1. Na2FeIO6 (P21/c, #14): DFT (r2SCAN) me* (10° from [10−1]) 0.92 m₀, electron effective mass along b 1.1 m₀, me* (26° from [101]) 1.1 m₀
2. Na2CuNiF7 (sodium copper nickel fluoride) (Imma, #74): r2SCAN+U electron effective mass along the a axis 1.5 m₀, electron effective mass along b 1.8 m₀, electron effective mass along c 23 m₀
3. PbRe2O8 (lead perrhenate) (P31m, #157): DFT (r2SCAN) electron effective mass in the ab plane 12 m₀, electron effective mass along c 4.8 m₀
4. C6H10BF4N3O2 (P21, #4): r2SCAN+rVV10 electron effective mass along the a axis 9.4 m₀, electron effective mass along b 31 m₀
5. Cs4ThMo4O16 (P2/c): DFT (r2SCAN) electron effective mass along b 4.8 m₀, electron effective mass along c 15 m₀
6. C16H10O5 (Pc, #7): r2SCAN+rVV10 electron effective mass at 4° from the a axis 1.6 m₀, electron effective mass along b 6.0 m₀, effective electron mass at 4° to the ab-plane normal 12 m₀
7. Cs2Sc2PaTe6 (cesium scandium protactinium telluride) (C2/m, #12): r2SCAN+rVV10 electron effective mass at 2° from the a axis 0.94 m₀, electron effective mass along b 1.3 m₀, effective electron mass at 2° to the ab-plane normal 2.1 m₀
8. C3H12Ag2Br2N6S3 (P2/c, #13): r2SCAN+rVV10 me* (26° from [101]) 0.46 m₀, electron effective mass along b 0.74 m₀, electron effective mass at 34° from the a axis 1.9 m₀
9. C20H22CdN8O6 (P-1, #2): r2SCAN+rVV10 me* (26° from [110]) 3.6 m₀, me* (23° from [1−10]) 5.5 m₀, electron effective mass in a direction tilted 6 degrees from the c axis 18 m₀
10. AcCuZr2N4 (actinium copper zirconium nitride) (Cmcm, #63): DFT (r2SCAN) electron effective mass along the a axis 0.53 m₀, electron effective mass along b 1.3 m₀, electron effective mass along c 3.1 m₀
11. Rb5AsS4Cl2 (Amm2): r2SCAN+rVV10 electron effective mass along b 0.96 m₀, electron effective mass along c 1.5 m₀, electron effective mass along the a axis 22 m₀
12. SrZnOS (strontium zinc oxysulfide) (Cmcm, #63): DFT (r2SCAN) electron effective mass along the a axis 0.24 m₀, electron effective mass along b 0.43 m₀, electron effective mass along c 0.60 m₀
13. NaY2TaO6 (sodium yttrium tantalum oxide) (R3, #146): DFT (r2SCAN) electron effective mass in the ab plane 6.0 m₀, electron effective mass along c 4.0 m₀
14. BaC2O4 (barium oxalate) (P-1, #2): DFT (r2SCAN) me* (25° from [10−1]) 3.4 m₀, me* (19° from [101]) 5.3 m₀, electron effective mass at 7° from the b axis 8.1 m₀
15. TlCuPS3 (P21/c, #14): DFT (r2SCAN) conduction-band effective mass 20° off the bc-plane normal 0.47 m₀, electron effective mass in a direction tilted 20 degrees from the c axis 0.82 m₀, electron effective mass along b 0.85 m₀
16. NaAgO (sodium silver oxide) (I4/mmm, #139): DFT (r2SCAN) electron effective mass in the ab plane 0.48 m₀, electron effective mass along c 1.4 m₀
17. CsSrIrH6 (cesium strontium iridium hydride) (P312, #149): DFT (r2SCAN) electron effective mass in the ab plane 0.89 m₀, electron effective mass along c 0.44 m₀
18. Na2Ba2BiSb (sodium barium bismuth antimonide) (P-6m2, #187): r2SCAN+rVV10 electron effective mass in the ab plane 0.28 m₀, electron effective mass along c 0.51 m₀
19. RbMgPuBr6 (rubidium magnesium plutonium bromide) (P-31c, #163): r2SCAN+rVV10 electron effective mass in the ab plane 27 m₀
20. Sr3TaN3 (strontium tantalum nitride) (P63/m, #176): DFT (r2SCAN) electron effective mass in the ab plane 3.2 m₀, electron effective mass along c 0.71 m₀
21. Ge3Te2Se (P-3m1, #164): r2SCAN+rVV10 electron effective mass in the ab plane 0.098 m₀, electron effective mass along c 0.21 m₀
22. C16H22CuN4O10 (P-1, #2): r2SCAN+rVV10 electron effective mass along [1−10] 49 m₀
23. LuWO4Cl (P-1, #2): DFT (r2SCAN) me* (23° from [1−1−1]) 1.1 m₀, effective electron mass at 21° to the ab-plane normal 1.9 m₀, electron effective mass at 21° from the a axis 2.8 m₀
24. Cs2ZrO3 (cesium zirconate) (Cmcm, #63): DFT (r2SCAN) electron effective mass along the a axis 0.65 m₀, electron effective mass along c 0.69 m₀, electron effective mass along b 3.3 m₀